Simulation summary

At the r2SCAN, against HSE06's band edges level, C<sub>i</sub> in 9R perovskite barium metasilicate shows a donor energy level below the bottom of the conduction band of 2.28 eV, an acceptor CTL w.r.t. VBM of 3.10 eV and a deepest defect energy level (above the VBM or below the CBM, whichever is closer) of 2.28 eV. According to DFT-HSE06, ordered GeSe<sub>0.8</sub>S<sub>0.2</sub> in C2/m has a computed E<sub>gap</sub> of 0.1 eV.